Computed values

* Li<sub>6</sub>BiAs [P4/mmm, #123]: MACE-MPA-0 (machine-learned potential) (remark: without LO-TO splitting) top optical phonon 401 cm⁻¹
* Cu<sub>2</sub>GaAlO<sub>4</sub> [P-3m1, #164], +2.4% (0001) biaxial strain, out-of-plane dimension fixed: PBEsol (remark: without LO-TO splitting) top optical phonon 744 cm⁻¹
* Pd<sub>2</sub>AuNiGe<sub>2</sub> [P-6m2, #187]: MACE-MPA-0 (machine-learned potential) (remark: without LO-TO splitting) top optical phonon 217 cm⁻¹
* PbSrTi<sub>2</sub>O<sub>6</sub> [P4mm, #99], constrained to the BaSrTi<sub>2</sub>O<sub>6</sub> lattice: PBEsol (remark: without LO-TO splitting) top optical phonon 764 cm⁻¹